DFT (PBEsol) run on zincblende CdTe in F-43m, oxygen diffusing interstitially, path: the lowest for long-range travel, charge 0 (remark: a rival form or path lies close; not checked against measurements) finished: lowest principal value of the elastic dipole difference, saddle point minus orientation-averaged ground state (positive = expansive) = -2.1 eV, ΔP2 (ΔP1 ≤ ΔP2 ≤ ΔP3), principal values of the saddle-point elastic dipole minus the orientation-averaged ground-state dipole, positive = expansive = -0.9 eV, largest principal value of the saddle-point elastic dipole tensor relative to the orientationally averaged ground-state dipole tensor (positive for lattice expansion) = 0.8 eV
ωB97M-V//ωB97X-D3(BJ) run on the gas-phase dissociation Cu(Me-amd)2⁺ → Cu(Me-amd)⁺ + Me-amd, Me-amd: N,N'-dimethylacetamidinato (remark: not checked against measurements; a ground state's spin is unsure) finished: E_diss at 0 K = 2.77 eV
r2SCAN+rVV10 on rev-vdW-DF2 geometries run on unmodified iridium (111), ordered monolayer of the carboxylic acid C13H23F3O2 (R-COOH → RCOO* + ½ H2, R = 12,12,12-trifluorododecyl), molecular coverage 4.49 nm⁻², 2 per periodic cell (remark: not checked against measurements; a thicker slab probably binds a little more strongly) finished: reaction energy per molecule relative to the uncoated surface and gas-phase molecules (negative = favorable) = -1.99 eV
rev-vdW-DF2 run on CH3NHCH2CH2N(CH3)CH3 on the Al-terminated (100) surface of NiAl finished: nearest-neighbour N_ads–Al_surf distance = 2.10 Å, r_max(C–N), adsorbate-internal bonds = 1.49 Å, intramolecular C–C bond length of the adsorbed species = 1.53 Å
optB88-vdW//rev-vdW-DF2 run on reaction SiH2I2* → SiHI2* + H* on Si-terminated MnP-type RhSi(011) (axes b < a < c) precovered with 4.4 PF3 per nm², in-plane cell area 1.58 nm² (remark: the same calculation in rev-vdW-DF2 missed its lab check on clean surfaces' barriers) finished: transition-state energy relative to the adsorbed reactant = 0.90 eV, reverse reaction barrier with respect to separately adsorbed products = 0.99 eV, transition-state energy referenced to the vapor-phase reactant = 0.37 eV
DD-PBE0 on HSE06 geometries run on zincblende SiGe, silicon-site platinum, an ordered alloy, charge +1, spin 1/2, about C3v symmetry, nucleus: Si with 4 Ge at 2.40 Å, 7.8 Å from the atom with the most spin, mean of 3 alike (remark: sensitive to the k-mesh) finished: integrated spin magnetization in the atom's Voronoi volume = 0.012 electrons
BEEF-vdW on rev-vdW-DF2 geometries run on unmodified tungsten (110), ordered monolayer of the phosphonic acid C11H26NO3P (R-PO(OH)2 → RPO3H* + ½ H2, R = 11-aminoundecyl), molecular coverage 4.72 nm⁻², 1 per periodic cell (remark: this kind of calculation missed its lab check; such changes were mostly too negative; its size may be too small, as electrons may leak into the layer) finished: ΔΦ = -3.31 eV
PBE0-D3(BJ) on r2SCAN+rVV10 geometries run on amorphous GeSe2, one CH4 molecule, at one cell's bottleneck, centred 2.25 Å from the nearest atom of the undisturbed glass, closest contact H to Se 2.77 Å (remark: not checked against measurements; a learned potential made the glass) finished: bottleneck energy of the easiest permeation path through the glass, relative to the permeant in vacuum = 0.63 eV, ETS − E_min for diffusion (TS: highest point of the easiest path through the glass, min: lowest-energy site) = 0.96 eV